periclase (MgO), start: r²SCAN by GW (G0W0@r²SCAN) => calculated bandgap 8.12 eV; vs measured: band gap = 7.5 eV (rocksalt, direct)
NbCa2O4 in Pbca, treated as non-magnetic by r²SCAN+rVV10 => ρ 4.25 g cm⁻³, cohesive energy Ec 6.33 eV/atom, DOS at the Fermi level 0.656 per eV per atom